IrRh3Cu3 [P63/m], (0001) surface, 8.6 Å film by optB88-vdW => density of states within about 0.2 eV of the Fermi energy 1.188 states/eV per atom
VN (vanadium nitride) [I41md], (110) slab, 7.5 Å film by LDA => CBM depth below vacuum 3.56 eV
LiMgLa2Rh2Si4 [C222] by r2SCAN => ΔEf -0.77 eV/atom
(010)-oriented FeCo3Ge surface [Cmcm], 14.1 Å film by HSE06 => density of states within about 0.2 eV of the Fermi energy 0.205 states/eV per atom, spin polarisation of the electronic states near the Fermi level 26.15 %, largest atomic spin magnetic moment 3.208 μ_B